CdFe4V2O12 (space group R3m); r²SCAN+U; density 4.51 g/cm³; energy above competing phases 67 meV/atom
CoMnO4 (space group I41md); r2SCAN; bulk modulus 262 GPa